## Hf2Nb2CrN5 (I4/mmm, #139), (001) biaxial strain, ε_∥ = +2.4%, ε_⊥ = 0
DFT (PBEsol) results
average nearest-neighbor distance: 2.128 angstrom
shortest N–X distance (X in the first shell): 2.046 angstrom
longest center-to-vertex distance in the N coordination polyhedron: 2.317 angstrom

## Cd4CBr4 (I4/mmm, #139), with the lattice vectors of Cd4CCl4
DFT (r2SCAN) results
average nearest-neighbor distance: 2.572 angstrom
average Br-site bond length (4 nearest neighbors): 2.879 angstrom

## Sr2HfTiO6 (Pmm2, #25), (100) biaxial strain, ε_∥ = +3%, ε_⊥ = 0
DFT (PBEsol) results
average nearest-neighbor distance: 2.092 angstrom
shortest Hf–X distance (X in the first shell): 2.011 angstrom
longest center-to-vertex distance in the Hf coordination polyhedron: 2.169 angstrom

## LiBiO3 (R-3c, #167), with the lattice vectors of LiNbO3
DFT (PBEsol) results
average nearest-neighbor distance: 1.825 angstrom
average Bi-site bond length (6 nearest neighbors): 2.048 angstrom

## V2O5 (Pmm2, #25), with the lattice vectors of Ta2O5
DFT (PBE) results
average nearest-neighbor distance: 1.828 angstrom
average distance from the V site to the atoms in its nearest-neighbour shell: 2.042 angstrom

## L21 LaAg2In, (110) biaxial strain, ε_∥ = +3%, ε_⊥ = 0
DFT (r2SCAN) results
average nearest-neighbor distance: 3.134 angstrom
shortest In–X distance (X in the first shell): 3.119 angstrom
longest center-to-vertex distance in the In coordination polyhedron: 3.242 angstrom

## InGaP2 (R3m), on the lattice of InGaAs2
DFT (PBE) results
average nearest-neighbor distance: 2.532 angstrom
average P-site bond length (4 nearest neighbors): 2.590 angstrom

## Sr2HfTiN4 (C2/m, #12), with the lattice vectors of Sr2HfZrN4
DFT (PBEsol) results
average nearest-neighbor distance: 2.312 angstrom
average Ti-site bond length (6 nearest neighbors): 2.212 angstrom

## SnSi3C2Ge2 (Pmm2, #25), (001) biaxial strain, ε_∥ = +2.4%, ε_⊥ = 0
DFT (r2SCAN) results
average nearest-neighbor distance: 2.160 angstrom
shortest Si–X distance (X in the first shell): 1.988 angstrom
longest center-to-vertex distance in the Si coordination polyhedron: 2.344 angstrom

## WTiO4 (Cmmm), +3% uniaxial strain along [010], other dimensions held
DFT (PBE) results
average nearest-neighbor distance: 2.003 angstrom
shortest O–X distance (X in the first shell): 1.977 angstrom
longest center-to-vertex distance in the O coordination polyhedron: 2.103 angstrom

## SiGe7 (P-43m, #215), (111) biaxial strain, ε_∥ = +1.6%, ε_⊥ = 0
DFT (PBEsol) results
average nearest-neighbor distance: 2.454 angstrom
shortest Ge–X distance (X in the first shell): 2.434 angstrom
longest center-to-vertex distance in the Ge coordination polyhedron: 2.487 angstrom

## NbW3S8 (Pmm2, #25), (010) biaxial strain, ε_∥ = +1%, ε_⊥ = 0
PBE+D3(BJ) results
average nearest-neighbor distance: 2.419 angstrom
shortest S–X distance (X in the first shell): 2.408 angstrom
longest center-to-vertex distance in the S coordination polyhedron: 2.460 angstrom

## CoB (Pnma, #62), uniaxial strain ∥ [100]: -3.6%, transverse dimensions constant
DFT (PBEsol) results
average nearest-neighbor distance: 1.940 angstrom
shortest B–X distance (X in the first shell): 1.851 angstrom
longest center-to-vertex distance in the B coordination polyhedron: 2.091 angstrom

## PbSrNF (R3m, #160), with the lattice vectors of BaSrNF
DFT (PBEsol) results
average nearest-neighbor distance: 2.478 angstrom
average Pb-site bond length (3 nearest neighbors): 2.523 angstrom

## ScGe2SbTe5 (P3m1, #156), shear strain of +1.5% between the [1-100] and [0001] directions
rVV10 results
average nearest-neighbor distance: 2.950 angstrom
shortest Sb–X distance (X in the first shell): 2.995 angstrom
longest center-to-vertex distance in the Sb coordination polyhedron: 3.367 angstrom

## HgMg3S2Se2 (P3m1), -3% biaxial strain in the (11-20) plane, other dimensions held
DFT (r2SCAN) results
average nearest-neighbor distance: 2.451 angstrom
shortest Hg–X distance (X in the first shell): 2.516 angstrom
longest center-to-vertex distance in the Hg coordination polyhedron: 2.618 angstrom

## SrSe (Fm-3m), on the lattice of SrTe
DFT (PBEsol) results
average nearest-neighbor distance: 3.308 angstrom
average Se-site bond length (6 nearest neighbors): 3.308 angstrom

## Sn2Ge5Si (P3m1, #156), shear strain of +2.4% between the [0001] and [11-20] directions
DFT (r2SCAN) results
average nearest-neighbor distance: 2.504 angstrom
shortest Si–X distance (X in the first shell): 2.491 angstrom
longest center-to-vertex distance in the Si coordination polyhedron: 2.612 angstrom

## LiBr (P63/mmc, #194), (10-10) biaxial strain, ε_∥ = -3%, ε_⊥ = 0
DFT (PBE) results
average nearest-neighbor distance: 2.682 angstrom
shortest Li–X distance (X in the first shell): 2.682 angstrom
longest center-to-vertex distance in the Li coordination polyhedron: 2.726 angstrom

## Fe2Ge3Si (Fmm2), +4.5% shear strain between [001] and [010]
DFT (PBEsol) results
average nearest-neighbor distance: 2.455 angstrom
shortest Ge–X distance (X in the first shell): 2.459 angstrom
longest center-to-vertex distance in the Ge coordination polyhedron: 3.176 angstrom

## PdNiIn3 (P3m1, #156), uniaxial strain ∥ [11-20]: +1.5%, transverse dimensions constant
DFT (PBEsol) results
average nearest-neighbor distance: 2.683 angstrom
shortest Ni–X distance (X in the first shell): 2.649 angstrom
longest center-to-vertex distance in the Ni coordination polyhedron: 3.036 angstrom

## Pb4SnSe5 (I4/mmm, #139), (001) biaxial strain, ε_∥ = +3%, ε_⊥ = 0
DFT (PBEsol) results
average nearest-neighbor distance: 3.017 angstrom
shortest Pb–X distance (X in the first shell): 3.019 angstrom
longest center-to-vertex distance in the Pb coordination polyhedron: 3.127 angstrom

## NaAlSi (P4/nmm), +1.5% uniaxial strain along [001], other dimensions held
DFT (PBEsol) results
average nearest-neighbor distance: 2.750 angstrom
shortest Na–X distance (X in the first shell): 3.119 angstrom
longest center-to-vertex distance in the Na coordination polyhedron: 3.543 angstrom

## SnPtSe4, sheet, -3% biaxial strain in its plane
DFT (PBE) results
average nearest-neighbor distance: 2.550 angstrom
vertical height h between the lowest and highest atoms: 3.117 angstrom
shortest Se–X distance (X in the first shell): 2.521 angstrom
longest center-to-vertex distance in the Se coordination polyhedron: 2.701 angstrom

## TaWMoP3 (P3m1, #156), uniaxial strain ∥ [0001]: +4.5%, transverse dimensions constant
DFT (LDA) results
average nearest-neighbor distance: 2.489 angstrom
shortest W–X distance (X in the first shell): 2.473 angstrom
longest center-to-vertex distance in the W coordination polyhedron: 2.484 angstrom

## ZrTiSn2S8, nanosheet, isotropic in-plane strain of +1.5%
DFT (PBE) results
average nearest-neighbor distance: 2.523 angstrom
vertical height h between the lowest and highest atoms: 2.925 angstrom
shortest S–X distance (X in the first shell): 2.467 angstrom
longest center-to-vertex distance in the S coordination polyhedron: 2.650 angstrom

## ZrV2N3 (I4/mmm), on the lattice of ZrTi2N3
DFT (PBE) results
average nearest-neighbor distance: 2.043 angstrom
average V-site bond length (6 nearest neighbors): 2.192 angstrom

## Fe7Co (Cmmm, #65), shear strain of +3.6% between the [010] and [001] directions
DFT (PBE) results
average nearest-neighbor distance: 2.457 angstrom
shortest Co–X distance (X in the first shell): 2.450 angstrom
longest center-to-vertex distance in the Co coordination polyhedron: 2.464 angstrom

## Zr4Co7Ge6 (Im-3m, #229), (001) biaxial strain, ε_∥ = +1.6%, ε_⊥ = 0
DFT (PBEsol) results
average nearest-neighbor distance: 2.505 angstrom
shortest Co–X distance (X in the first shell): 2.409 angstrom
longest center-to-vertex distance in the Co coordination polyhedron: 2.531 angstrom

## AlB5N6 (P-62m, #189), (0001) biaxial strain, ε_∥ = +4.5%, ε_⊥ = 0
PBE+D3(BJ) results
average nearest-neighbor distance: 1.552 angstrom
shortest B–X distance (X in the first shell): 1.475 angstrom
longest center-to-vertex distance in the B coordination polyhedron: 1.592 angstrom

## MnFe3N (Pm-3m), -3% uniaxial strain along [110], other dimensions held
DFT (PBEsol) results
remark: doubtful
average nearest-neighbor distance: 1.998 angstrom
shortest N–X distance (X in the first shell): 1.848 angstrom
longest center-to-vertex distance in the N coordination polyhedron: 1.876 angstrom

## W4GeSi7 (Pm, #6), (001) biaxial strain, ε_∥ = +1.6%, ε_⊥ = 0
DFT (PBE) results
average nearest-neighbor distance: 2.620 angstrom
shortest Ge–X distance (X in the first shell): 2.666 angstrom
longest center-to-vertex distance in the Ge coordination polyhedron: 2.717 angstrom